1. InGaZnO4 in the amorphous state, Zn atom (bonded to 4 O; 2.59 Å from the defect) at interstitial H (charge -1; as a hydroxyl; nearest metals In at 2.6 Å, Zn at 2.6 Å, Ga at 2.7 Å, Ga at 2.8 Å and In at 3.0 Å): LAK on r2SCAN geometries (remark: such values missed their lab check; a learned potential made the glass; metals trap two of the electrons, and in HSE06 such forms are almost never as stable as charge +1; includes a lasting rearrangement of the glass) quadrupole coupling C_Q of ⁶⁷Zn 14.1 MHz
2. a-InGaZnO (In:Ga:Zn = 1:1:4), Zn atom (bonded to 5 O; to 4 O without the defect; 3.79 Å from the defect) at an O vacancy holding one H (charge -1; as H on metal; the missing O was bonded to 1 In and 3 Zn; nearest metals Ga at 1.5 Å, In at 1.8 Å, Zn at 2.5 Å, Zn at 2.6 Å and Zn at 3.3 Å): LAK on r2SCAN geometries (remark: such values missed their lab check; a learned potential made the glass; metals trap two of the electrons, and in HSE06 such forms are almost never as stable as charge +1) quadrupole coupling C_Q of ⁶⁷Zn 16.3 MHz
3. a-InGaZnO (In:Ga:Zn = 3:1:2), Zn atom (bonded to 5 O at 2.03 to 2.36 Å), no defects, quench #6: LAK on r2SCAN geometries (remark: such values missed their lab check; a learned potential made the glass) quadrupole coupling C_Q of ⁶⁷Zn -11.9 MHz
4. amorphous In-Zn oxide (In:Zn = 1:3), Zn atom (bonded to 4 O; 3.86 Å from the defect) at an O vacancy (charge 0; the missing O was bonded to 2 In and 1 Zn; nearest metals Zn at 1.6 Å, In at 1.9 Å, In at 2.3 Å, Zn at 2.7 Å and Zn at 3.1 Å): LAK on r2SCAN geometries (remark: such values missed their lab check; a learned potential made the glass; it may ionize in a larger cell) quadrupole coupling C_Q of ⁶⁷Zn -20.9 MHz